Calculated properties

| formula | space group | method | remark | bulk modulus B [GPa] | lab value |
|---|---|---|---|---|---|
| Cu4Ni3 | R3m | EAM (force field) | - | 140 | - |
| Co2ZrGe2 | Fmmm | PET-OMat-S (machine-learned potential) | - | 157 | - |
| La3SrZn2 | P4/mmm | DFT-PBEsol | - | 32 | - |
| Al2Ge2O8Sr | P-3 | rigid-ion Morse (force field) | - | 80 | - |
| Y2Sc4AsS5 | P1 | DFT-PBEsol | - | 102 | - |
| chalcopyrite copper gallium diselenide | I-42d | hybrid DFT (HSE06) | - | 65 | bulk modulus = 71 GPa (chalcopyrite) |
| Co4FeNi4 | I4/mmm | DFT-PBEsol | - | 231 | - |
| Co5Cr | C2/m | DFT-PBEsol | doubtful | 221 | - |
| AgAuCu2 | Pmmm | DFT-PBEsol | - | 154 | - |
| HgZn2SSe2 | I-4m2 | DFT-PBEsol | - | 64 | - |
| La2LuO6Y | P21/c | SevenNet-0 (machine-learned potential) | - | 135 | - |
| Te8TiZr3 | R-3m | rVV10 | - | 28 | - |
| Ga6LaNi3Pt | Amm2 | DFT-PBEsol | - | 132 | - |
| AgAsGa2S2 | F222 | DFT-PBEsol | - | 70 | - |
| BiInS3 | Cm | rVV10 | - | 39 | - |
| GeO4V | I41md | DFT (r2SCAN) | - | 259 | - |
| MnPd4Zn3 | Pmmm | DFT (r2SCAN) | - | 155 | - |
| Y8Ni | P-62m | PET-OMat-S (machine-learned potential) | - | 40 | - |
| AsGaInN | P3m1 | SevenNet-0 (machine-learned potential) | - | 65 | - |
| FInS4Sb2 | C2/m | SevenNet-0+D3(BJ) (machine-learned potential) | - | 39 | - |
| Pt5Al | P-62m | DFT-PBEsol | - | 258 | - |
| Co2CuPt2 | Imm2 | DFT-PBEsol | - | 236 | - |
| HfSn2Ta2Zr | Fmm2 | PET-OMat-S (machine-learned potential) | - | 130 | - |
| CuRu3Ta2Ti2 | R3m | DFT-PBEsol | - | 232 | - |